Simulation summary

Within r2SCAN+rVV10, a vacuum-separated ZrO₂ (001) slab containing 6 cation planes and constructed from the non-centrosymmetric orthorhombic structure (space group Pca2_1) (polar c axis, in-plane lattice parameters relaxed, as-cut surface areas, clean surfaces, faces labeled by the as-cut polarization) (remark: not checked against measurements; the film left that phase as it relaxed, and what it became depends on the search) is found to have an energy gain on in-plane lattice relaxation of 136.5 meV per cation.